[DFT (r2SCAN)] Dy6RuCd5 (Cmmm): shear modulus = 31 GPa, Young's modulus = 80 GPa
[DFT (r2SCAN)] Sr7Ag3 (P63mc), (10-11) surface: surface energy = 0.48 J/m2
[DFT (r2SCAN)] tetragonal Fe4Co intermetallic (I4/mmm), (110) surface (remark: on (110), with the saddle 0.35 eV below the gas): barrier to splitting gaseous H2 in r2SCAN = 0 eV
[DFT (r2SCAN)] monoclinic SrAlSiN3 (P2_1): volume = 12.2 Å³/atom
[r²SCAN+rVV10] anti-ThCr2Si2-type Ce2BiO2 (001) (I4/mmm): surface energy = 1.19 J/m2
[HSEsol] luzonite-type InGa3As4: volume = 23.6 Å³/atom
[hybrid DFT (HSE06)] monoclinic VSi2O6 (C2/c): calculated least direct gap = 3.01 eV, density = 3.31 g/cm³, energy above competing phases = 71 meV/atom
[hybrid DFT (HSE06)] cubic In4Sb3N (P-43m): calculated band gap = 0.00 eV
[derived from HSE06, and from the study of doping limits (r²SCAN, against HSE06's band edges)] monoclinic Ga2Te3 (gallium telluride) (Cc): span between the two doping limits = 1.38 eV
[DFT (r2SCAN)] tetragonal ZrTiN2 (zirconium titanium nitride) (P4/mmm): volume = 10.9 Å³/atom
[r²SCAN+rVV10] orthorhombic Sr2IrO5 (strontium iridium oxide) (Pnma): volume = 13.3 Å³/atom
[DFT (r2SCAN)] monoclinic Sc4SnO (scandium tin oxide) (C2/c): shear modulus = 42 GPa, Young's modulus = 108 GPa
[r²SCAN+U+rVV10] BaY2NiO5 (Immm): bulk modulus = 148 GPa
[DFT (r2SCAN)] tetragonal Fe2Zn3 intermetallic (I4/mmm): volume = 12.8 Å³/atom
[DFT (r2SCAN)] rhombohedral Sc4P3Te (0001) (R-3m): surface energy = 0.92 J/m2
[hybrid DFT (HSE06)] 15R-ZnS: calculated least direct gap = 3.43 eV; vs experimental value: ZnS (β, F-43m): band gap 3.6 eV (0 K)
[DFT (LDA)] tetragonal CuAgAu2 intermetallic (P4/mmm): net moment = 0.00 μB/atom
[r²SCAN+rVV10] Ba5In2Bi6 (Pbam), (120) surface: surface energy = 0.47 J/m2
[r²SCAN+rVV10] rhombohedral Hf4BN3 (R-3m): bulk modulus = 250 GPa
[r²SCAN, against HSE06's band edges] Ga7AlP8 (F-43m), Ga vacancy: defect's donor level, below the conduction-band bottom = 1.35 eV, defect's acceptor level, above the valence-band top = 0.92 eV, defect's deepest level, from the nearer band edge = 1.04 eV
[hybrid DFT (HSE06)] SrGaTaO5 (C2/c): calculated band gap = 5.25 eV
[r²SCAN+rVV10] BaSrZrNbO6 (F-43m): energy of formation = -3.38 eV/atom
[DFT (r2SCAN)] Ag2SiS3 (P21/c): binding energy of a hydrogen-like donor = 40.6 meV, orbital radius of a hydrogen-like donor = 17.6 Å, static permittivity that screens a point charge = 10.3
[the study of adsorption in HSE06+D4 (starting from r²SCAN's structures)] orthorhombic Ag2S (silver sulfide) (Cmcm), (010) surface: adsorption energy of CO by HSE06+D4 = -0.32 eV